DFT results

crystal; system; theory; remark; result
amorphous Ga-Zn oxide (Ga:Zn = 5:1); "O atom (bonded to 3 Ga; 3.92 Å from the defect) at an O vacancy holding one H (charge -1; as H on metal; the missing O was bonded to 3 Ga; nearest metals Ga at 1.5 Å, Ga at 1.7 Å, Ga at 1.9 Å, Ga at 3.3 Å and Ga at 3.5 Å)"; LAK on r2SCAN geometries; "such values missed their lab check; a learned potential made the glass; metals trap two of the electrons, and in HSE06 such forms are almost never as stable as charge +1"; quadrupole coupling C_Q of ¹⁷O 6.06 MHz
a-In–Ga–Zn–O with cation ratio In:Ga:Zn = 3:1:2; "O atom (of a hydroxyl; neighbours Zn at 1.99 Å (which has 5 O), In at 2.21 Å (6 O), In at 2.45 Å (6 O); H at 0.967 Å; 0.97 Å from the defect) at interstitial H (charge +1; as a hydroxyl; nearest metals Zn at 2.5 Å, Ga at 2.5 Å, In at 2.6 Å, In at 2.8 Å and In at 2.9 Å)"; LAK on r2SCAN geometries; "such values missed their lab check; a learned potential made the glass"; "quadrupole coupling C_Q of ¹⁷O -6.99 MHz; field-gradient asymmetry η 0.35"
amorphous Ga-Zn oxide (Ga:Zn = 1:5); "O atom (bonded to 4 Zn; 3.10 Å from the defect) at an O vacancy holding one H (charge -1; as H on metal; the missing O was bonded to 2 Ga and 1 Zn; nearest metals Ga at 1.7 Å, Zn at 1.8 Å, Ga at 2.5 Å, Zn at 3.1 Å and Zn at 3.3 Å)"; HSE06 on r2SCAN geometries; "such values missed their lab check; a learned potential made the glass; metals trap two of the electrons, and in HSE06 such forms are almost never as stable as charge +1"; quadrupole coupling C_Q of ¹⁷O -3.17 MHz
amorphous InGaZnO4 with a low mass density of 5.53 g cm⁻³; "O atom (bonded to 1 In, 1 Ga and 1 Zn; 3.59 Å from the defect) at an O vacancy (charge +2; the missing O was bonded to 1 In, 1 Ga and 1 Zn; nearest metals Ga at 1.8 Å, Zn at 1.8 Å, In at 2.2 Å, Zn at 2.8 Å and Zn at 3.3 Å)"; LAK on r2SCAN geometries; "such values missed their lab check; a learned potential made the glass"; quadrupole coupling C_Q of ¹⁷O -4.85 MHz
a-In–Ga–Zn–O with cation ratio In:Ga:Zn = 4:2:3; "O atom (bonded to 1 In, 1 Ga and 1 Zn; 3.22 Å from the defect) at an O vacancy holding one H (charge -1; as H on metal; the missing O was bonded to 1 In, 1 Ga and 1 Zn; nearest metals Ga at 1.4 Å, In at 1.8 Å, Zn at 2.2 Å, In at 3.2 Å and Zn at 3.3 Å)"; r2SCAN meta-GGA; "such values missed their lab check; a learned potential made the glass; it may ionize in a larger cell; metals trap two of the electrons, and in HSE06 such forms are almost never as stable as charge +1"; "quadrupole coupling C_Q of ¹⁷O 3.30 MHz; field-gradient asymmetry η 0.04"
a-In–Ga–Zn–O with cation ratio In:Ga:Zn = 1:1:4; "O atom (bonded to 4 Zn; 2.66 Å from the defect) at interstitial H (charge -1; as H on metal; nearest metals Zn at 1.7 Å, Zn at 1.8 Å, Zn at 2.2 Å, Zn at 2.7 Å and Zn at 2.9 Å)"; LAK on r2SCAN geometries; "such values missed their lab check; a learned potential made the glass; usually not the lowest form at this charge"; quadrupole coupling C_Q of ¹⁷O 0.65 MHz
a-In2O3; "O atom (bonded to 3 In; 3.11 Å from the defect) at an O vacancy holding one H (charge -1; as H on metal; the missing O was bonded to 3 In; nearest metals In at 1.4 Å, In at 1.9 Å, In at 2.3 Å, In at 3.1 Å and In at 3.8 Å)"; LAK on r2SCAN geometries; "such values missed their lab check; a learned potential made the glass; metals trap two of the electrons, and in HSE06 such forms are almost never as stable as charge +1"; quadrupole coupling C_Q of ¹⁷O 4.82 MHz
amorphous In-Ga-Zn oxide (In:Ga:Zn = 5:1:6); "O atom (bonded to 2 In and 2 Zn; 3.94 Å from the defect) at interstitial H (charge +1; as a hydroxyl; nearest metals In at 2.6 Å, In at 2.6 Å, In at 2.7 Å, In at 2.8 Å and Zn at 3.5 Å)"; LAK on r2SCAN geometries; "such values missed their lab check; a learned potential made the glass; includes a lasting rearrangement of the glass"; quadrupole coupling C_Q of ¹⁷O -1.17 MHz
amorphous In-Ga oxide (In:Ga = 3:1); "O atom (bonded to 3 In; 2.68 Å from the defect) at an O vacancy (charge +2; the missing O was bonded to 3 In; nearest metals In at 2.2 Å, In at 2.3 Å, In at 2.3 Å, In at 3.6 Å and In at 3.6 Å)"; r2SCAN meta-GGA; "such values missed their lab check; a learned potential made the glass"; "quadrupole coupling C_Q of ¹⁷O 5.88 MHz; field-gradient asymmetry η 0.11"
In-Zn-O in the amorphous phase (In:Zn at. ratio 1:2); "O atom (bonded to 4 Zn; 3.73 Å from the defect) at an O vacancy (charge 0; the missing O was bonded to 1 In and 3 Zn; nearest metals In at 1.3 Å, Zn at 1.7 Å, Zn at 2.4 Å, Zn at 2.6 Å and Zn at 3.5 Å)"; LAK on r2SCAN geometries; "such values missed their lab check; a learned potential made the glass"; quadrupole coupling C_Q of ¹⁷O 3.10 MHz
a-In–Ga–Zn–O with cation ratio In:Ga:Zn = 1:1:2; O atom (bonded to 1 In, 2 Ga and 1 Zn at 1.88 to 2.32 Å), defect-free, melt-quenched sample 1; r2SCAN with semicore states; "such values missed their lab check; a learned potential made the glass"; quadrupole coupling C_Q of ¹⁷O -2.56 MHz
amorphous In-Ga-Zn oxide (In:Ga:Zn = 1:2:1); "O atom (bonded to 1 In, 2 Ga and 1 Zn; 2.81 Å from the defect) at interstitial H (charge -1; as H on metal; nearest metals Zn at 1.6 Å, In at 1.9 Å, Ga at 2.8 Å, In at 2.9 Å and In at 2.9 Å)"; r2SCAN meta-GGA; "such values missed their lab check; a learned potential made the glass; usually not the lowest form at this charge; the sign means little, as η is near 1"; "quadrupole coupling C_Q of ¹⁷O -2.35 MHz; field-gradient asymmetry η 0.96"